Computed values

r2SCAN+D3(BJ) gives P substituting for S in BaAu2SnS4 (space group I222) (1 in 16) a computed largest spacing between adjacent energy levels near the Fermi level of 0.829 eV and a computed HOMO-LUMO gap of 0.000 eV.
r²SCAN predicts that Pb$_{6}$Sn$_{2}$TeS$_{3}$Se$_{4}$ (space group Cm) has a computed E$_{gap}$ of 0.6 eV.
HISS gives an isolated sheet of GeAs$_{2}$Te$_{4}$ (space group R$\bar{3}$m) (1L nanosheet) a m$_{e}$* of 0.07 m0.
HSE06 gives a (101) surface slab of Fe$_{6}$Co$_{2}$N (≈8-Å-thick layer with the outermost Co substituted by Mn, indices in the ordered crystal's lattice basis) (remark: doubtful) a workfunction of 4.3 eV.